Calculations on the reaction Hf(NMe2)4 → C8H23HfN4* + H* (by C-H scission; Hf(NMe2)4 = tetrakis(dimethylamido)hafnium) at a full inhibitor layer of 1-hexene (bound by BuCHCH2 → C6H11* + ½ H2; 4.4 per nm²), less one molecule per cell, on clean ruthenium (0001) surface (1.57 nm² surface unit cell) with rev-vdW-DF2//r²SCAN+rVV10 (remark: not checked against measurements) yield a ΔE_TS (vs. separated reactants) of 0.48 eV, a barrier height measured from the adsorbed state of 1.34 eV, a shift of the transition-state energy by the inhibitor, inhibited less uninhibited surface, each at its best site of 3.31 eV and a final-state energy with products adsorbed, relative to reactants at infinite separation of -0.09 eV. With r²SCAN+rVV10, we obtain for the reaction Mo(CO)6 → Mo(CO)5* + CO on α-cristobalite SiO2(101) with 4.9 NH2 per nm² (1.63 nm² cell) (remark: the slab has a lower form; the surface is metastable, as it has a lower form) a Mo–N separation at the saddle point for the bond that forms of 2.91 angstrom, a Mo–C separation at the saddle point for the bond that breaks of 2.69 angstrom, a lower bound for the imaginary normal-mode frequency of the first-order saddle point of 138 cm^-1 and a ZPE correction to E_TS (reference: separated reactants) of 0.00 eV.